Calculated properties

formula  system  method  remark  configuration coordinate displacement ΔQ for the +2/0 transition [amu^½ Å]
an O vacancy near the interface of HfO2/SiO2 on Si(001) (model 2)  0.6 Å into the amorphous SiO2 from interface 3, the second interface of SiO2 with HfO2, at a site bonded to 1 Hf + 1 Si  HSE  one site in one model; one charge is only metastable; a nearby site is lower; a lower state of another sort isn't counted; this method missed its lab check; includes rebonding  16.9